Computed values

Formula  Symmetry  Case  Method  Remark  Result
tetragonal MgBi2  #129  -  r2SCAN+rVV10  -  lattice strain on going from bulk to free-standing monolayer -5.6 %; centre-to-centre layer separation in the crystal 8.73 Å; d_min (interlayer, atom to atom) 3.42 Å
zeta phase FeZn13  -  (0 0 1) surface plane, top layer half a layer of Zn, then Zn and 2 Zn  r2SCAN meta-GGA  -  mean in-plane tensile surface stress 0.8 N/m
orthorhombic Ag2BiO3  #34  O vacancy defect (Vac(O)), site 4c at 0.11 0.71 0.51  r2SCAN with HSE06 band edges  further charges may be stable  ε(0/2-) − E_v 1.07 eV; E_c − ε(0/2-) 0.51 eV
rhombohedral Sr7Ru6O21  #146  (01-12) surface plane, top layer SrO (out of SrO2), then O (out of SrO2) and Ru  r2SCAN meta-GGA  -  mean specific surface energy 1.18 J/m^2; average tensile surface stress (τ_11 + τ_22)/2 0.1 N/m
pyrochlore Y2Ge2O7  -  Y vacancy defect (Vac(Y))  r2SCAN with HSE06 band edges  -  no. of unpaired e⁻ (charge +3) 0.00; no. of unpaired e⁻ (charge 0) 1; no. of unpaired e⁻ (charge -1) 0.00; no. of unpaired e⁻ (charge -2) 1; no. of unpaired e⁻ (charge -3) 0.00
SrRhSi2  P21/m  (10-1) surface, ending in Sr over Rh  r2SCAN meta-GGA  -  outward shift δz of outer Sr atoms with respect to mid-slab 0.00 Å
NiCu7  Fm-3m  neutral Ni vacancy, Ni-rich  r2SCAN meta-GGA  -  ΔE_f 1.27 eV
AgInTe2  I-42d  (101) surface, ending in Ag over Te and Ag and, on the other side, ending in Te over In, Te and In  r2SCAN+rVV10  -  mean specific surface energy 0.41 J/m^2; average tensile surface stress (τ_11 + τ_22)/2 0.2 N/m